DFT results

Calculations on Cd2Mg2SSeTe2 (space group Pmm2, no. 25) with LAK (remark: doubtful: it includes the strain energy of another functional's geometry) yield an energy of mixing from Cd4SSeTe2 and Mg4SSeTe2 in the Pmm2 structure of -0.075 meV/atom.